Calculated properties

Task: estimate the HSE06 result for Al on Si's site with added H near the interface of nitrided SiO2 on the polar faces of 4H-SiC (5.8 Å into the 4H-SiC from interface 1, the Si face, (0001), of 4H-SiC against nitrided SiO2) (remark: one site in one model; shallow levels aren't counted).
Answer: stable charge with the Fermi level at the VBM of 4H-SiC 1 e and stable charge with the Fermi level at the CBM of 4H-SiC -2 e

Task: estimate the RPBE//r²SCAN+rVV10 result for the removal of one surface atom as SiCl(g) on clean (2×2) adatom-reconstructed Si(111) surface, with rest atoms, after uptake of 5.2 Cl atoms/nm² (surface unit cell of 1.53 nm²) (remark: not checked against measurements; a rebuilt layer, which a real surface needn't reach; an upper bound).
Answer: removal energy (at the easiest site found, with any ligands taken from the surface) 3.17 eV

Q: What does r²SCAN give for N on O's site next to N on O's site in hexagonal La2O3 (P-3m1) (charge +2, at a 6-fold site of O and a 4-fold site of O, Cs symmetry, atom: the other of the defect's two N, with 1 N and 6 La as neighbours)?
A: The single-atom (Einstein) wavenumber (stiffest axis, with all other atoms held) is 1066 cm-1, the single-atom (Einstein) wavenumber (middle axis, with all other atoms held) is 304 cm-1 and the single-atom (Einstein) wavenumber (softest axis, with all other atoms held) is 226 cm-1.

Task: estimate the PBEsol on r²SCAN+rVV10 geometries result for a shorted capacitor of wurtzite Al0.67Sc0.33N (0001) on Pt(111) and under Zr-ended ZrN(111) (8 cation planes thick, ordered alloy with zigzag chains of the rarer cation, fcc Pt and rock-salt ZrN strained to fit the film, abrupt single-domain model) (remark: not checked against measurements).
Answer: energy difference between the polarities (polarized up minus down) 2.01 J/m²

Task: estimate the r²SCAN result for an O atom (bonded to 3 Ga; to 4 Ga without the defect; 3.94 Å from the defect) at an O vacancy (charge +2; the missing O was bonded to 2 Ga and 1 Zn; nearest metals Ga at 1.9 Å, Ga at 2.2 Å, Zn at 2.5 Å, Ga at 3.4 Å and Ga at 3.5 Å) in amorphous Ga-Zn oxide (Ga:Zn = 2:1) (remark: not checked against measurements; a learned potential made the glass; without the cell's charged background, about 0.2 eV higher per unit of positive charge; with the core hole its sign may differ).
Answer: initial-state O 1s binding-energy shift (relative to its element's mean in the defect-free film) 0.80 eV and initial-state O 1s binding-energy shift (relative to the same atom without the defect) 0.57 eV

Q: What does optB88-vdW//rev-vdW-DF2 give for CH3CHCH2 adsorbed on the Al/Cu-terminated (101) surface of θ-CuAl2 (remark: the same calculation in rev-vdW-DF2 missed its lab check on binding energies)?
A: The harmonic free energy of adsorption at 10 Pa (200 °C) is 0.80 eV, the harmonic free energy of adsorption at 10 Pa (300 °C) is 1.06 eV and the harmonic free energy of adsorption at 10 Pa (400 °C) is 1.33 eV.

Q: What does r²SCAN give for an O atom (bonded to 3 In at 1.99 to 2.16 Å) in amorphous ternary oxide containing indium and gallium in a mole ratio of 2 to 1 (sample 5, generated by quenching, no defect introduced) (remark: such values missed their lab check; a learned potential made the glass)?
A: The quadrupole coupling C_Q of ¹⁷O is 4.57 MHz and the field-gradient asymmetry η is 0.47.

Task: estimate the HSE06 on r²SCAN geometries result for an O atom (bonded to 1 Ga and 3 Zn at 1.86 to 2.11 Å) in amorphous ternary oxide containing gallium and zinc in a mole ratio of 1 to 5 (sample 3, generated by quenching, no defect introduced) (remark: such values missed their lab check; a learned potential made the glass).
Answer: quadrupole coupling C_Q of ¹⁷O -2.41 MHz